Simulation summary

rev-vdW-DF2//r2SCAN+rVV10 predicts that the reaction OH(surface) + HCl(g) → Cl(surface) + H2O(g) on OH/H2O-terminated GaN(0001) (3:1, one ligand on every top Ga) after OH-to-Cl exchange at 8.6 sites/nm² (1.05 nm² cell) (remark: not checked against measurements; a rebuilt layer, which a real surface needn't reach; the polar slab has an unscreened field; the starting surface has a lower form) has a mean reaction energy (from zero up to this coverage) of -0.28 eV.
RPBE//r2SCAN+rVV10 predicts that the reaction HF(g) → HF(surface, split or whole) on α-MoO3(010) (initially bare) at a coverage of 7.0 HF/nm² (1.29 nm² cell) (remark: not checked against measurements; a rebuilt layer, which a real surface needn't reach; the slab may be too thin) has a mean reaction energy (from zero up to this coverage) of -0.32 eV and a mean reaction energy (from 5.4 per nm² up to this coverage) of -0.38 eV.
rev-vdW-DF2//r2SCAN+rVV10 predicts that the reaction 1/2 O2(g) → O(surface) on Cl-passivated Ge(111), one Cl per top Ge, with 0.8 nm⁻² O added by adsorption (1.25 nm² cell) (remark: r2SCAN+rVV10 missed its lab check on metals; a rebuilt layer, which a real surface needn't reach) has a mean reaction energy (from zero up to this coverage) of -1.40 eV.
r2SCAN+rVV10 predicts that the reaction 1/2 F2(g) → F(surface) on initially unpassivated silicon (111), 2×2 adatom model with rest atoms, after adsorbing 10.4 fluorine atoms per nm² (1.53 nm² cell) (remark: this method missed its lab check on metals; a rebuilt layer, which a real surface needn't reach) has a mean reaction energy (from zero up to this coverage) of -4.70 eV and a mean reaction energy (from 7.8 per nm² up to this coverage) of -4.61 eV.
r2SCAN+rVV10 predicts that the reaction O(g) → O(surface) on initially bare Ta(110), after adsorbing 13.0 O per nm² (0.92 nm² cell) (remark: this method missed its lab check) has a mean reaction energy (from zero up to this coverage) of -7.81 eV.
rev-vdW-DF2//r2SCAN+rVV10 gives the reaction HCl(g) → Cl(surface) + 1/2 H2(g) on clean C(100)-(2×1) surface of diamond, with symmetric dimers, after uptake of 11.9 Cl atoms/nm² (1.01 nm² cell) (remark: r2SCAN+rVV10 missed its lab check on metals; r2SCAN+rVV10's magnetism here may be an artefact) a mean reaction energy (from zero up to this coverage) of -0.42 eV.
rev-vdW-DF2//r2SCAN+rVV10 gives the reaction O(surface) + F2(g) → 2 F(surface) + 1/2 O2(g) on fluorinated hexagonal La2O3(0001) model with F, restructured, after 2.5 O per nm² were each replaced by 2 F (1.20 nm² cell) (remark: not checked against measurements; a rebuilt layer, which a real surface needn't reach) a mean reaction energy (from zero up to this coverage) of -5.05 eV.
r2SCAN+rVV10 predicts that the reaction I(g) → I(surface) on bare Ir(100) following iodine adsorption, 13.6 × 10¹⁴ cm⁻² I added (1.18 nm² cell) (remark: this method missed its lab check; a rebuilt layer, which a real surface needn't reach) has a mean reaction energy (from zero up to this coverage) of -2.32 eV.
r2SCAN+rVV10 gives the reaction O(surface) + F2(g) → 2 F(surface) + 1/2 O2(g) on fluorinated anatase TiO2(101) with 5.2 terminal and 5.2 bridging F per nm², after replacement of 1.7 O per nm² by 2 F each (1.16 nm² cell) (remark: not checked against measurements; a rebuilt layer, which a real surface needn't reach) a mean reaction energy (from zero up to this coverage) of -3.88 eV.
RPBE//r2SCAN+rVV10 gives the reaction I(g) → I(surface) on initially bare TiN(100), after adsorbing 2.8 I per nm² (0.71 nm² cell) (remark: not checked against measurements) a mean reaction energy (from zero up to this coverage) of -2.31 eV.
r2SCAN+rVV10 gives the reaction HCl(g) → HCl(surface, split or whole) on TiO2-terminated tetragonal SrTiO3 (001), originally clean, after adsorbing 2.5 HCl per square nanometre (1.21 nm² cell) (remark: not checked against measurements) a mean reaction energy (from zero up to this coverage) of -1.83 eV and a mean reaction energy (from 0.8 per nm² up to this coverage) of -1.77 eV.
rev-vdW-DF2//r2SCAN+rVV10 predicts that the reaction 1/2 O2(g) → O(surface) on rearranged form of bare C54-TiSi2(001), after adsorbing 23.0 O per nm² (1.57 nm² cell) (remark: not checked against measurements; a rebuilt layer, which a real surface needn't reach) has a mean reaction energy (from zero up to this coverage) of -4.16 eV and a mean reaction energy (from 15.3 per nm² up to this coverage) of -4.23 eV.